formula	symmetry	system	experiment	theory	remark	result
hexagonal CaFCl	P6_3/mmc	(11-20) surface plane, d_slab = 9.8 Å	-	r2SCAN+rVV10	-	electron affinity (EA) 1.09 eV
monoclinic Ni3Al4	C2/m	-	-	LDA	doubtful: it includes the strain energy of another functional's geometry	formation energy -0.53 eV atom⁻¹
orthorhombic Ta2O5	Cmmm	(110) surface plane, d_slab = 11.0 Å	Ta2O5 (phase not stated): electron affinity = 3.3 eV	PBE	-	electron affinity (EA) 3.97 eV
alpha-Pt2Si	-	In-for-Si substitution, substituted fraction x = 1/8	-	PBE	doubtful	substitution energy 1.82 eV